a-Hf–Ba–O–N (33.7 at.% Hf, 6.9 at.% Ba, 29.7 at.% O and 29.7 at.% N) was studied in r2SCAN meta-GGA (remark: a learned potential made the glass), where its static relative permittivity ε$_{r}$ equals 21.2.